{"compound": "CoAg3C6As6", "space_group": "P-31m", "method": "r2SCAN", "remark": "doubtful: two programs disagree under PBEsol", "cell parameter a [Å]": 7.359}